crystal & case & functional & remark & result \\
\hline
HO$_2$⁻-driven oxidation in aqueous medium of the Ge–Si bond in a cluster mimicking SiGe beneath a native oxide film (Ge(OSiH$_3$)$_3$-SiH$_3$) & 3 further explicit waters, etchant at 1 mol/L, multistep oxidation & ωB97M-V/SMD//B3LYP-D4 & this method missed its lab check & electronic energy of the fourth transition state relative to the separated reactants (Ge-O forms and O-O breaks) -89.6 kJ/mol; electronic energy of the product complex relative to the separated reactants -559.8 kJ/mol \\
cleavage of the Ge–O bond by aqueous F⁻ in the GeF$_3$-OGe(OH)$_3$ cluster model of GeO$_2$ & 3 further explicit waters, etchant at 1 mol/L, associative path & ωB97M-V/SMD//B3LYP-D4 & this method missed its lab check & electronic energy of the fourth transition state relative to the separated reactants (Ge-O breaks) -143.1 kJ/mol; electronic energy of the product complex relative to the separated reactants -170.4 kJ/mol \\
oxidation of the Si–Si bond in the silicon cluster model SiH(SiH$_3$)F-SiH$_3$ by HO$_2$⁻ in aqueous solution & 3 further explicit waters, etchant at 1 mol/L, multistep oxidation & ωB97M-V/SMD//B3LYP-D4 & this method missed its lab check & electronic energy of the fourth transition state relative to the separated reactants (Si-O forms, Si-Si breaks, O-O breaks and H transfer) -60.3 kJ/mol; electronic energy of the product complex relative to the separated reactants -623.3 kJ/mol \\
wet chemical oxidation of the Ge-Si bond in SiGe (cluster model Ge(SiH$_3$)(OH)$_2$-SiH$_3$) by HO$_2$⁻ in water & 3 further explicit waters, etchant at 1 mol/L, multistep oxidation & ωB97M-V/SMD//B3LYP-D4 & this method missed its lab check & electronic energy of the fourth transition state relative to the separated reactants (Ge-O forms and O-O breaks) -41.0 kJ/mol; electronic energy of the product complex relative to the separated reactants -529.8 kJ/mol \\